Ba1 N4 Sr2 U1 (Fmm2)
functional: DFT-r2SCAN
formation enthalpy: -1.2 eV atom⁻¹

Ge4 La3 Ni4 (Immm)
functional: DFT-r2SCAN
formation enthalpy: -0.7 eV atom⁻¹

Hg1 Mn2 Ti3 (P4/mmm)
functional: DFT-r2SCAN
formation enthalpy: -0.1 eV atom⁻¹

Fe3 Sn7 (Im3̄m)
functional: DFT-r2SCAN
formation enthalpy: 0.2 eV atom⁻¹

Ag1 Al3 Sb2 Te2 (P4̄m2)
functional: r²SCAN+rVV10
formation enthalpy: -0.3 eV atom⁻¹

Bi4 In2 S9 (P3̄c1)
functional: r²SCAN+rVV10
formation enthalpy: -0.5 eV atom⁻¹

Os1 Te2 Th3 (C2/m)
functional: DFT-HSE06
formation enthalpy: -1.1 eV atom⁻¹

Ag2 Ca3 Li5 (P4/mbm)
functional: DFT-r2SCAN
formation enthalpy: -0.1 eV atom⁻¹